[HSE06 ΔSCF on r²SCAN+rVV10 geometries] fluorinated (001) surface of monoclinic HfO2 with a bridging F coverage of 7.6 nm⁻², surface O atom (bonded to 2 Hf, and to Si of the adsorbate; 0.1 Å below the adsorbate-free surface's top heavy atom) beside reacted trisilylamine (split into H6NSi2 (on Hf) and SiH3 (on O)), θ = 0.95 nm⁻² (remark: its lab check passed, but had no case like this; one of several forms of this termination; the surface is metastable, as it has a lower form; other products may be lower): core-level O 1s binding energy (from the vacuum level of the adsorbate-free surface, calibrated to one measured line) = 537.58 eV, core-level O 1s binding-energy shift (relative to the substrate's own line) = 1.10 eV